Simulation summary

crystal  system  theory  remark  longitudinal surface stress along the 5.06 Å edge of the surface cell (negative if compressive) [N/m]  surface stress component perpendicular to the 5.06 Å axis (positive in tension) [N/m]  abs. shear surface stress (along the 5.06 Å cell axis) [N/m]
slab model of the orthorhombic Pca21 ZrO₂ (001) surface (free-standing, 2 cation layers)  polar axis along c, 2 H₂O adsorbed on each surface and 1 H⁺ transferred from the positive to the negative surface per 27 Å² cell  r2SCAN+rVV10  not checked against measurements  0.01  -1.16  0.40